Simulation summary

crystal	space group	system	theory	remark	substitutional energy [eV]
Sc6P2S3O	P-1	Sb substituting for P, 1 in 6	SOGGA11	doubtful: it includes the strain energy of another functional's geometry	2.5
Cu2SbTi	P4/mmm	Ge replacing Sb (Ge_Sb), 1 in 8	r2SCAN+D3(BJ)	-	-0.3
Cu4Mg5Rh	P4/mmm	Ag replacing Mg (Ag_Mg) (site 2 of 3), 1 in 20	GGA-PBEsol	-	0.2
Pt7Cu2	P-31m	Au substituting for Cu, 1 in 6	r2SCAN+rVV10	doubtful: it includes the strain energy of another functional's geometry	0.7